Calculated properties

| Formula | Space group | Case | Theory | Remark | Result |
|---|---|---|---|---|---|
| GaxAl1−xSb (x = 0.244) | #216 | randomly mixed alloy | DFT-HSE06 | - | calculated E_gap 1.66 eV |
| Tb2S3 | Pnma | O on S's site, site 4c at 0.27 0.25 0.2, in the growth that favours it most | r²SCAN with HSE06 band edges | - | formation energy for EF in the middle of the band gap 1.25 eV |
| hexagonal CaOHCl | #186 | V_Cl center | r²SCAN with HSE06 band edges | further charges may be stable | unpaired electron count at charge +1 0.00; unpaired electron count at charge 0 1; unpaired electron count at charge -1 0.00 |
| monoclinic MoErO4Cl | #12 | V_O center, Wyckoff 4i, at 0.46 0 0.2 in direct coordinates | r²SCAN with HSE06 band edges | further charges may be stable | zero-phonon transition energy for hole capture by the q = +1 defect 2.38 eV; relaxation energy for hole capture in charge state +1 1.24 eV; average phonon energy ⟨ħω⟩ for hole trapping at a defect of charge +1 63 meV; S (Huang–Rhys, lower bound) for h⁺ capture at q = +1 19.5; ΔEb (classical, nonradiative hole capture, q = +1) 0.27 eV; emission peak energy for radiative hole capture in charge state +1 1.15 eV |
| orthorhombic SmCsSiS4 | #19 | Al_Si center | DFT-HSE06 | further charges may be stable; 4f levels left out | (+/-) transition level above the valence band 0.67 eV; (+/-) transition level below the conduction band 3.15 eV |
| orthorhombic Cd2HgTe3 | #36 | In_Cd center | DD-RSH-CAM | - | (+/0) donor level above the valence band 1.40 eV; donor ionization energy (+/0) 0.00 eV |
| tetragonal Na8CsB21O36 | #82 | N_O center, 8g (0.07, 0.2, 0.53), in the defect's most favourable growth limit | r²SCAN with HSE06 band edges | - | formation energy for EF in the middle of the band gap 2.09 eV |
| zinc-blende GaAs | F-43m | B on Ga's site next to Ga on As's site | DFT-HSE06 | B_Ga–Ga_As(-2) can rearrange into a lower defect; B_Ga–Ga_As can rearrange into a lower defect | (-/2-) double acceptor level above the valence band 0.78 eV; (-/2-) double acceptor level below the conduction band 0.57 eV |
| alpha-quartz GeO2 | P3121 | P on Ge's site next to a vacancy of Ge | DFT-r2SCAN | P_Ge–v_Ge can rearrange into a lower defect | metastable (-/2-) double acceptor level above the valence band 3.55 eV |
| Cu2ZnSn0.25Ge0.75S4 | #82 | randomly mixed alloy | DFT-HSE06 | - | calculated E_gap 1.72 eV |
| rhombohedral Pt7CaBa2B2 | #166 | (10-11)-oriented surface, a half layer of Pt termination above Ca and, on the other side, a half layer of Pt termination above Ba | DFT-r2SCAN | - | mean surface excess energy per unit area 1.27 J m-2; average tensile surface stress (τ11 + τ22)/2 2.3 N/m |
| Lu6WO12 | R-3 | neutral W vacancy, W-rich | DFT-r2SCAN | - | formation energy before relaxation 19.16 eV; change in net magnetic moment 2 μ_B |
| orthorhombic InAsSe3 | #36 | Ce_In center, at the allowed chemical potentials that minimize its formation energy | r²SCAN+rVV10 with HSE06 band edges | further charges may be stable | defect formation energy ΔHD,q (q = +1, EF = EV) 0.65 eV; defect formation energy ΔHD,q (q = 0, EF = EV) 1.06 eV; defect formation energy ΔHD,q (q = -1, EF = EV) 2.64 eV |
| monoclinic V2BaO6 | #12 | (010)-oriented surface, V2BaO6 termination above V2BaO6, from the bulk band edges | DFT-r2SCAN | - | ionization potential (IP) 7.03 eV |
| triclinic AuCuF5 | #2 | (011)-oriented surface, F termination above F and CuAuF, from the bulk band edges | DFT-r2SCAN | - | electron affinity χ 7.03 eV |
| triclinic V3ZnO8 | #1 | (1-10)-oriented surface, O termination above O and V and, on the other side, O termination above O and Zn | DFT-r2SCAN | - | mean surface excess energy per unit area 0.45 J m-2; average tensile surface stress (τ11 + τ22)/2 1.2 N/m |